First-principles data

r2SCAN predicts that cleavage fracture on (101) planes in bismuth oxyselenide (I4/mmm, No. 139) (anti-ThCr2Si2-type structure) (remark: this method missed its lab check; leaves out plastic flow and lattice trapping) has a minimum Griffith mode-I fracture toughness over crack-front directions of 0.256 MPa m^0.5 and a Griffith K_Ic for the toughest crack-front direction of 0.323 MPa m^0.5.